DFT results

With RPBE//rev-vdW-DF2, we obtain for the reaction IrO(MeCp)* → Ir(MeCp)* + O* on Ir(111) (remark: this method puts whole depositions too far uphill) a reaction energy (each species adsorbed separately) of -0.77 eV.

Calculations on the reaction SnCl4 → SnCl3* + Cl* (opening one of the surface's Si-Si bonds) on Si(100)-(2×1) with H-Si-Si-H surface dimers (one H per dimer atom) (supercell area of 1.18 nm²) with HSE06-D3(BJ)//r2SCAN+rVV10 (remark: not checked against measurements; other bonds change too) yield a reaction energy (from the separated reactants to the adsorbed products) of -1.18 eV.

Calculations on the ligand transfer F* + Si(CH3)4 → CH3* + SiF(CH3)3, which hands CH3 to a top Hf atom (originally bonded to 5 F and 3 O) on fluorinated (-111) surface of monoclinic HfO<sub>2</sub> with 18.3 F atoms per nm² (cell area 1.31 nm²) with ωB97M-V//r2SCAN+rVV10 (remark: not checked against measurements; other bonds change too; the starting site has a lower form; the surface is metastable, as it has a lower form) yield a reaction energy (from the separated reactants to the adsorbed products, before desorption) of 0.12 eV.

With rev-vdW-DF2, we obtain for SiCl<sub>2</sub>* dissociation to SiCl* + Cl* on Si-terminated IrSi(011) (cell axes ordered b < a < c) (remark: not checked against measurements) a reaction energy (each species adsorbed separately) of -0.03 eV.